With DFT-r2SCAN, we obtain for AlCuSe₂ in P4₂/m, No. 84 (remark: without LO-TO splitting) a top optical phonon of 436 cm-1. With MACE-MPA-0 (machine-learned potential), we obtain for Mg2ScAu in F-43m (remark: without LO-TO splitting) a top optical phonon of 255 cm-1. With DFT-PBEsol, we obtain for PbAuAs in P3m1, No. 156 (remark: without LO-TO splitting) a top optical phonon of 176 cm-1. Calculations on Co₂AuAgSr₂Si₄ in C222, No. 21 with SevenNet-l3i5 (machine-learned potential) (remark: without LO-TO splitting) yield a top optical phonon of 348 cm-1. With DFT-PBEsol, we obtain for Sn₂As₂Te₅ in Cm, No. 8 (remark: without LO-TO splitting) a top optical phonon of 152 cm-1. Calculations on Ga₂In₂SSe₃ in Pm, No. 6 (-3% biaxial strain in the (001) plane, other dimensions held) with r²SCAN+D3(BJ) (remark: without LO-TO splitting) yield a top optical phonon of 322 cm-1. With DFT-PBEsol, we obtain for Hf₂CN₄ in P3̄m1, No. 164 (remark: without LO-TO splitting) a top optical phonon of 2086 cm-1. Calculations on MnLiCsTe₂ in I4̄m2, No. 119 (-0.8% biaxial strain in the (001) plane) with DFT-HSE06 (remark: not the ground state; without LO-TO splitting) yield a top optical phonon of 310 cm-1. With EAM (force field), we obtain for PbAu₅ in R32, No. 155 (remark: without LO-TO splitting) a top optical phonon of 125 cm-1. Calculations on VZrGe in P4/nmm, No. 129 with DFT-PBEsol (remark: without LO-TO splitting) yield a top optical phonon of 312 cm-1. Calculations on LiZn2InSe4 in I-42m with HISS (remark: without LO-TO splitting) yield a top optical phonon of 378 cm-1. With PET-OMAD-S (machine-learned potential), we obtain for Al₂Ga₃InAs₆ in Cm, No. 8 (remark: without LO-TO splitting) a top optical phonon of 350 cm-1.